DFT results

According to HSE, a N_C-Ge_C pair in C in Fd-3m (charge 0, spin 1/2, about Cs symmetry, nucleus: C with 4 C at 1.53 to 1.54 Å, 3.72 Å from the atom with the most spin, mean of 2 alike) has a ¹³C hyperfine tensor eigenvalue with the smallest absolute value of 12.0 MHz, an intermediate-magnitude principal value of the ¹³C hyperfine tensor of 12.2 MHz, a largest-magnitude principal component of the carbon-13 HFC tensor of 15.8 MHz and a core spin-polarisation contribution to the ¹³C Fermi contact term of -0.77 MHz.